DFT results

1. slab model of the orthorhombic Pca21 ZrO2 (100) surface (free-standing, 6 cation layers), polar axis c, 1×2 cell, bare, doped with 1 Al for Zr and 1 interstitial H per 51 Å² cell, dopants in the middle layers: one-shot HSE06 on r2SCAN+rVV10 orbitals and geometries (remark: not checked against measurements; the doped film is only metastable) reaction energy for Al doping that consumes corundum and H2O and yields monoclinic ZrO2 0.655 eV per Al
2. M-phase (P21/c) HfO2 (-111) film with 6 layers of metal ions and vacuum on both sides, 2×1 cell, bare, doped with 2 Al for Hf and 1 O vacancy per 87 Å² cell, dopants in the middle layers: one-shot HSE06 on r2SCAN+rVV10 orbitals and geometries (remark: not checked against measurements) energy to dissolve Al from α-alumina, with the displaced host cations forming monoclinic HfO2 1.542 eV per Al